Computed values

crystal & method & highest longitudinal-optic (LO) polar mode frequency [cm⁻¹] \\
\hline
monoclinic Gd$_{2}$MoO$_{6}$ & PBEsol+U & 857 \\